With r2SCAN, we obtain for Rh replacing Hf (Rh_Hf) in ordered Hf0.5Zr0.5O2 (P2_1) (chemically ordered alloy) a Bader charge of the Rh atom (defect charge -3) of 0.62 e and a Bader charge of the Rh atom (defect charge -5) of -0.12 e.